Calculated properties

At the r2SCAN on r2SCAN+rVV10 geometries level, a surface W atom (bonded to 10 W, and to Al of the adsorbate; level with the adsorbate-free surface's top heavy atom; W-W 2.64 to 3.30 Å, W-adsorbate Al 2.70 Å; one of 2 alike) beside the adsorbed product of the step AlMe3 → AlMe2* + Me* on pristine W(110) (0.88 nm⁻² coverage) (remark: the product may have lower forms) shows a ground-state Bader charge of W of -0.40 e and a Bader charge of W with the core hole (hole charge included) of -1.01 e.

At the r2SCAN + one-dimensional multiphonon theory with HSE06 coupling level, a Cu_i center in alpha-quartz silicon(IV) oxide (total magnetic moment 1 μB for q = 0 and 0 μB for q = -1, metastable configuration at q = -1) (remark: one charge is never the lowest (negative U); such values missed their lab check badly, and real capture can be far faster) shows an electron trapping cross-section at 300 K, direct multiphonon mechanism, trap charge 0 before capture of 8.4e-14 cm².

At the transition-state theory on optB88-vdW//r2SCAN+rVV10 level, the reaction TiCl4 → TiCl3* + Cl* at a full inhibitor layer of aniline (bound by aniline → C6H6N* + ½ H2; 1.9 per nm²) on bare Ru(0001) surface (in-plane cell area 1.57 nm², pressure of the gas 10 Pa) (remark: not checked against measurements; with estimated vibrations) shows an Arrhenius activation energy referenced to the adsorbed state at 250 °C of 0.10 eV, a log10 of the surface reaction rate constant relative to the adsorbed state, k in s⁻¹, T = 250 °C of 12.1, a log10 of the backward rate constant (s⁻¹) at 250 °C of 11.0 and a lg(rf / s⁻¹) per site, reverse reaction excluded, T = 250 °C of 4.2.

According to transition-state theory with Eckart tunneling on r2SCAN-D4//ωB97X-D3(BJ), the gas-phase ligand exchange Ta((CH3)3CN)(N(CH3)2)3 + Si2H6 → TaH((CH3)3CN)(N(CH3)2)2 + CH3N(CH3)SiH2SiH3 (remark: not checked against measurements) has a log10 of the high-pressure-limit rate constant (cm³ molecule⁻¹ s⁻¹) at 100 °C of -21.5, a log10 of the high-pressure-limit rate constant (cm³ molecule⁻¹ s⁻¹) at 200 °C of -20.4, a log10 of the high-pressure-limit rate constant (cm³ molecule⁻¹ s⁻¹) at 300 °C of -19.7 and a log10 of the high-pressure-limit rate constant (cm³ molecule⁻¹ s⁻¹) at 400 °C of -19.1.